{"formula": "HfO2", "sg": "P21/c", "case": "baddeleyite structure, axes a < b < c, β = 100°, in shear on (110) along [001], other stresses relaxed", "xc": "DFT-r2SCAN", "length of the most stretched Hf–O bond at 13.1% shear strain [angstrom]": 2.448, "length of the most stretched Hf–O bond at 13.6% shear strain [angstrom]": 2.469}